DFT results

Crystal  System  Functional  Remark  Result
cubic Laves phase HfNi2  relaxed using the r2SCAN functional  r2SCAN+SOC  -  ρ₀λ product (constant mean free path approximation) 16.6 ×10⁻¹⁶ Ω m²
Al(CH3CH(CH2)CH3)2Cl on the Al termination of Al3Ti(110)  -  rev-vdW-DF2  this method missed its lab check; some starts fell apart, so it may be short-lived  surface binding energy of the adsorbate, E_b (negative if bound) -1.46 eV; formation energy taking Al(s), CH4(g), HCl(g) and H2(g) as the reference states 2.54 eV
low-density amorphous InGaZnO4 (4.75 g/cm³)  10 O atoms (those within 4 Å of the defect) at an O vacancy holding one H (charge -1; as H on metal; the missing O was bonded to 2 In and 1 Zn; nearest metals Zn at 1.8 Å, In at 2.3 Å, In at 2.3 Å, Ga at 3.2 Å and Ga at 3.7 Å)  r²SCAN  not checked against measurements; a learned potential made the glass; metals trap two of the electrons, and in HSE06 such forms are almost never as stable as charge +1; without the cell's charged background, about 0.2 eV higher per unit of positive charge  mean O 1s binding energy shift in the initial-state approximation, relative to the same atoms without the defect -0.12 eV
isolated neutral P–Se atom pair  zero of energy at infinitely separated atoms, lowest electronic state obtained  scalar-relativistic MP2  not checked against measurements  interatomic potential at 1.6 Å 1.499 eV; interatomic potential at 1.8 Å -2.624 eV; interatomic potential at 2 Å -3.617 eV